Within DFT-PBE, orthorhombic N$_4$Ti$_3$Zr (Cmmm, no. 65) ((001) biaxial strain, ε = -0.8%) is found to have an electronic DOS in a window of about ±0.2 eV centered on the Fermi energy of 0.418 states/eV per atom, a strain-induced change in total energy of 2.321 meV/atom and a mean biaxial stress (tension positive) of -4.467 GPa.
Within rev-vdW-DF2, monoclinic Pt$_3$SSe$_4$Te (Cm, no. 8) (pressure: 2 GPa) is found to have a calculated band gap of 0.00 eV.
orthorhombic Cu$_3$Rh (Cmmm, no. 65) ((001) biaxial strain, ε = -1.5%) was studied in PET-OMAD-S (machine-learned potential), where its strain-induced change in total energy equals 4.676 meV/atom and its mean biaxial stress (tension positive) equals -4.194 GPa.
Within PET-OMAD-S (machine-learned potential), monoclinic Ge$_3$Pt$_8$Si$_5$ (Pm, no. 6) is found to have an average volume per atom of 15.4 Å3/atom.